Computed values

Within HSE, the vacancy-Ge pair (V_La–Ge_La) in hexagonal lanthanum(III) oxide (space group P-3m1) (charge -1, spin 1/2, about C1 symmetry, nucleus: O with 5 La at 2.59 to 2.88 Å and 3 O at 2.66 to 2.97 Å, with the most spin) (remark: this charge is never the stable one) is found to have a ¹⁷O A-tensor eigenvalue of smallest magnitude of 77.4 MHz, an intermediate-magnitude principal value of the ¹⁷O hyperfine tensor of 77.9 MHz, a principal component of A(¹⁷O) with the largest absolute value of -291 MHz and a core spin-polarisation contribution to A_iso(¹⁷O) of 106 MHz. A Hg dopant on a Hf site in m-hafnium dioxide (charge -3, spin 1/2, about C1 symmetry, nucleus: O with 3 Hf at 2.07 to 2.16 Å, 2.64 Å from the atom with the most spin) was studied in HSE (remark: this charge is never the stable one), where its ¹⁷O A-tensor eigenvalue of smallest magnitude equals -42.2 MHz, its intermediate-magnitude principal value of the ¹⁷O hyperfine tensor equals -42.5 MHz, its principal component of A(¹⁷O) with the largest absolute value equals -56.9 MHz and its core spin-polarisation contribution to A_iso(¹⁷O) equals 3.15 MHz. An Ir interstitial in α-aluminium oxide (space group R-3c) (charge 0, spin 1/2, about C1 symmetry, nucleus: O with 4 Al at 1.91 to 2.04 Å and 1 Ir at 2.36 Å, 2.36 Å from the atom with the most spin) was studied in HSE (remark: this charge is never the stable one), where its ¹⁷O A-tensor eigenvalue of smallest magnitude equals -59.5 MHz, its intermediate-magnitude principal value of the ¹⁷O hyperfine tensor equals -59.6 MHz, its principal component of A(¹⁷O) with the largest absolute value equals -89.1 MHz and its core spin-polarisation contribution to A_iso(¹⁷O) equals 6.99 MHz. The N-Cl pair (N_O–Cl_O) in baddeleyite (zirconium oxide) (charge +1, spin 1/2, on the O site with 3 Zr at a mean 2.09 Å and the O site with 3 Zr at a mean 2.09 Å, about C1 symmetry, nucleus: O with 3 Zr at 2.04 to 2.22 Å, 2.77 Å from the atom with the most spin) was studied in HSE (remark: this charge is never the stable one), where its ¹⁷O A-tensor eigenvalue of smallest magnitude equals -4.78 MHz, its intermediate-magnitude principal value of the ¹⁷O hyperfine tensor equals -5.05 MHz, its principal component of A(¹⁷O) with the largest absolute value equals -20.6 MHz and its core spin-polarisation contribution to A_iso(¹⁷O) equals 4.19 MHz. Within HSE, a Co dopant on a Hf site in hafnium zirconate (space group Pc) (polar orthorhombic phase, Hf and Zr in alternate (001) planes, charge -2, spin 3/2, about C1 symmetry, nucleus: O with 1 Hf at 2.09 Å, 2 Zr at 2.11 to 2.19 Å and 1 Co at 2.26 Å, 2.26 Å from the atom with the most spin) is found to have a ¹⁷O A-tensor eigenvalue of smallest magnitude of -6.47 MHz, an intermediate-magnitude principal value of the ¹⁷O hyperfine tensor of -6.66 MHz, a principal component of A(¹⁷O) with the largest absolute value of -13.5 MHz and a core spin-polarisation contribution to A_iso(¹⁷O) of 1.21 MHz.